Formula & Space group & System & Method & Density of states within about 0.4 eV of the Fermi energy [states/eV per atom] \\
\hline
IrSn & P-3m1 & Ir-site Be (Be(Ir)), substituted fraction x = 1/18 & r2SCAN+D3(BJ)-ATM & 0.409 \\
Ti3MoRuCo & P4mm & Nb substituting for Mo, 1 in 4 & HSE06 hybrid DFT & 0.522 \\
Ti2GaGe3 & Amm2 & neutral missing Ti atom (v(Ti)) (site 1 of 2), 54 atoms/cell & r2SCAN meta-GGA & 0.371 \\
Pt2Si3 & P63/mmc & - & DFT-LDA & 0.289 \\
Nb4VN5 & P-6m2 & neutral H interstitial, 40-atom cell & HSE06 hybrid DFT & 0.079 \\
WMo2CrN4 & P-6m2 & O substituting for N (next to 3 Mo and 3 W), 1 in 16 & r2SCAN meta-GGA & 0.555 \\
Ta4CrMo5C4N6 & P3m1 & far configuration & rev-vdW-DF2 & 0.273 \\
Pt2Al3 & P-3m1 & Pt-site Sc (Sc(Pt)), substituted fraction x = 1/18 & OFR2 & 0.231 \\